{"formula": "α-cristobalite SiO2(101) with 4.9 single silanols per nm²", "case": "band of the scissor of CH2 bonded to two C (mixed with the antisymmetric deformation of CH3 bonded to O; antisymmetric deformation of CH3 bonded to C; 2 modes per cell) at the reacting site after the step O-H* + Si(nPr)(OMe)3 → O-Si(nPr)(OMe)2* + MeOH, 1.6 nm² cell", "xc": "r2SCAN+rVV10", "remark": "not checked against measurements; the product may have lower forms", "IR intensity per cell with the field normal to the surface [km/mol]": 2.2}
{"formula": "otherwise H-passivated Si(001)-(2×1) surface", "case": "band of the Si-Si stretch of SiH3 bonded to Si (mixed with the motion of the slab's own bonds; one mode per cell) at the reacting site after the step Si2H6(g) → Si2H5* + H* (at the two atoms of one dimer (bare Si and bare Si)), slab model with a cell area of 2.4 nm²", "xc": "r2SCAN+rVV10", "remark": "not checked against measurements; this method's intensities are noisy on Si and Ge, and weak ones by twofold or more; the product may have lower forms", "IR intensity per cell with the field normal to the surface [km/mol]": 0.1}